Computed values

Q: What does HSE06 give for V_O + 1H defect complex in low-density a-InGaZnO4, ρ = 5.24 g cm⁻³ (mean over 4 sites with 1 In + 1 Ga + 1 Zn around the site) (remark: a learned potential made the glass; not checked against measurements)?
A: The easiest single-hop barrier for conversion of metal-bound hydrogen to hydroxyl, charge state +1 is 1.28 eV.